Simulation summary

[r2SCAN+rVV10] polar orthorhombic Hf0.5Zr0.5O2 (space group 29) with cation-site Sc at 12.5% and compensating O vacancies on 3.12% of the O sublattice, (001) film, equibiaxial strain -2%, one SQS realization, cell contents Hf14Zr14Sc4O62 (remark: the polar phase is strongly distorted): mass per unit volume = 7.903 g/cm³, effective polar phonon frequency ω_eff = 277 cm⁻¹
[r2SCAN+rVV10] gallium and vanadium co-doped tetragonal-phase ZrO2 (P42/nmc), at 6.25% and 6.25% of cation sites, respectively, σ = 0, single SQS configuration, Zr28Ga2V2O64 (remark: not checked against measurements; the tetragonal cell is distorted, and is tetragonal only on average): calculated band-gap energy (counting any defect levels) = 2.87 eV
[r2SCAN meta-GGA] amorphous In-Ga-Zn-O (In:Ga:Zn = 5:1:6), Zn atom (with a share of the trapped electrons; neighbours O at 1.94, 1.96 and 2.03 Å; nearest metal In at 2.64 Å; 2.23 Å from the defect) at an O vacancy (charge 0; the missing O was bonded to 2 In and 2 Zn; nearest metals In at 1.4 Å, Zn at 2.2 Å, Zn at 2.6 Å, Zn at 2.6 Å and In at 2.7 Å) (remark: a learned potential made the glass): Δns in the atomic sphere relative to the same atom without the defect = 0.06
[r2SCAN+rVV10//rev-vdW-DF2] reaction RhCp(CO)* → Rh(Cp)* + CO* on Rh(211) (remark: the same calculation in rev-vdW-DF2 missed its lab check; the slab's lower magnetic state isn't used): ETS − EIS, with the adsorbed reactant as initial state = 0.35 eV
[HSE06+D3(BJ)//r2SCAN+rVV10] Ru_4 cluster on the clean α-MoO3(010) surface, non-reacted adsorption configuration (remark: the same calculation in r2SCAN+rVV10 missed its lab check; an atom lies within the surface; the program warned about an electronic state): energy of the heaped or upright form less the flat-lying form = 0.92 eV
[r2SCAN+rVV10] a free-standing (100) film of 8 cation layers cut from tetragonal (P42/nmc) HfO2, indexed on a 3.6 × 3.6 × 5.2 Å cell, with 3 × (O replaced by 2 F) on each face per 37 Å² cell (remark: not checked against measurements; it may have no barrier to the lower form; only metastable): surface stress fxx (x along the 5.16 Å cell edge, tensile > 0) = 2.23 N/m, surface stress f⊥ (perpendicular to the 5.16 Å cell edge, positive for tension) = -0.69 N/m, absolute in-plane shear surface stress parallel to the 5.16 Å cell edge = 0.45 N/m
[ωB97M-V/SMD//B3LYP-D4] HF2⁻-induced aluminum–nitrogen bond scission in [Al(OH)3–NH2]⁻(aq) (a molecular model of AlN under basic conditions), microsolvated by 3 extra waters, 1 mol/L etchant, metal binds the entering ligand first (remark: this method missed its lab check; continuum solvation is poor at so high a charge; includes the metal's uptake of water; the metal may hold too few waters): electronic energy change on forming the reactant complex from the isolated reactants = -121.7 kJ/mol, electronic energy of the first transition state (Al-F bond formation) relative to the separated reactants = -110.5 kJ/mol, electronic energy of the uncleaved intermediate with a new non-water group attached to the metal, relative to the sum of the isolated reactant energies = -158.5 kJ/mol, second-step (Al–N bond scission) transition-state electronic energy relative to the reactants at infinite separation = -132.8 kJ/mol, electronic energy of the post-reaction complex with respect to the separated reactants = -145.1 kJ/mol
[transition-state theory on optB88-vdW//r2SCAN+rVV10] clean TiN(100) surface, reaction [C4H9S]* + TiCl4 → Cl* + [C4H9S]TiCl3 at a full inhibitor layer of butanethiol (bound by BuSH → C4H9S* + ½ H2; 5.6 per nm²), less one molecule per cell,, 1.78 nm² supercell, gas pressure 10 Pa (remark: not checked against measurements; from a constrained structure, not a true saddle; its electronic state is in doubt; the reference layer relaxed to a lower form; with estimated vibrations): kB T² d ln k/dT for the reaction from the adsorbed state at 250 °C = 1.15 eV, common logarithm of the forward reaction rate coefficient (per second, from the adsorbed state) at 250 °C = 0.1
[HSE06-D3(BJ)//r2SCAN+rVV10] a-SiO2 slab with 4.1 surface OH per nm², MoCl5 adsorbed on a full inhibitor layer of pivalic acid (bound by tBuCOOH + OH* → C5H9O2* + H2O; 2.8 per nm²), in-plane cell area 1.45 nm² (remark: not checked against measurements; one patch of a glass that a learned potential made; the slab has a lower form): adsorption energy of the intact molecule, negative when bound = -0.97 eV
[r2SCAN+rVV10] shorted parallel-plate capacitor made of (0001)-oriented WZ GaN and (111)-oriented, tantalum-terminated TaC electrodes, B1-phase TaC strained in plane to the film's lattice parameters, 8 cation layers in the film, monodomain (remark: not checked against measurements; an interface reacted; a band edge is near the Fermi level in r2SCAN+rVV10, so carriers may spill into the film): Ez in the film (+z along the out-of-plane polarization) = -1.7 MV/cm
[r2SCAN+rVV10] HCl adsorbed on Si(100)-(2×1), with one Cl on each dimer atom, coverage 0.85 per nm², intact: adsorbate charge state from Bader charge analysis (net charge, electron gain negative) = 0.00 e, adsorbate-induced shift of the vacuum level = 0.28 eV
[ωB97M-V//ωB97X-D3(BJ)] e + Bi(NH2)2 → NH2 + Bi(NH2)+ + 2e (dissociative ionization, gas phase) (remark: not checked against measurements): Eth (thermochemical, 0 K) = 9.30 eV
[DFT (PBEsol)] Lu2Mo2C3 (space group C2/m), relaxed using the r2SCAN functional, b the shortest axis and a the longest: mean Fermi velocity vF = 3.92 ×10⁵ m/s
[optB88-vdW//rev-vdW-DF2] atomic hydrogen on the Si-terminated (011) face of RhSi with the MnP structure (lattice axes b < a < c), slab cell with a surface area of 1.58 nm² (remark: not checked against measurements; at best metastable in rev-vdW-DF2): average formation energy per adsorbate at a coverage of 20.2 nm⁻², relative to gas-phase H2 = -0.05 eV
[r2SCAN+rVV10] initially bare CoSi2(111), ending in a Si-Co-Si trilayer, after adsorbing 24.6 F per nm², reaction 1/2 F2(g) → F(surface), 1.10 nm² slab cell (remark: not checked against measurements; a rebuilt layer, which a real surface needn't reach): mean ΔE_rxn from zero up to this coverage = -4.08 eV, interval-averaged reaction energy (coverage from 16.4/nm² to the current coverage) = -3.87 eV
[HSE06 on r2SCAN geometries] low-density non-crystalline InGaZnO4 (mass density 5.53 g/cm³), In atom (bonded to 5 O; to 6 O without the defect; 2.27 Å from the defect) at an O vacancy (charge 0; the missing O was bonded to 2 In, 1 Ga and 1 Zn; nearest metals Zn at 1.5 Å, Ga at 1.6 Å, In at 2.3 Å, In at 2.6 Å and Zn at 3.8 Å) (remark: such values missed their lab check, which had only other elements; a learned potential made the glass): C_Q(¹¹⁵In) = 141 MHz